bare (0001) β-Si3N4, surface N atom (bonded to H and 2 Si; 0.3 Å below the adsorbate-free surface's top heavy atom) beside reacted AsH3 (split into AsH (on N and Si), H (on Si) and H (on N)), adsorbed at a surface density of 0.67 × 10¹⁴ per cm² by r2SCAN+rVV10 (remark: the surface is metastable, as it has a lower form; other products may be lower) => nitrogen–hydrogen bond length 1.02 Å, shortest N-Si bond distance 1.72 Å, max. N-Si bond distance 1.73 Å